DFT results

compound	case	theory	formation energy ΔE$_f$ with the Fermi level at the center of the bandgap [eV]
delta-GeS$_2$	S-site O, Wyckoff site 32g, x = 0.03, y = 0.01, z = 0.88, growth conditions minimizing the defect's E$_{form}$	r2SCAN+rVV10 with HSE06 band edges	0.52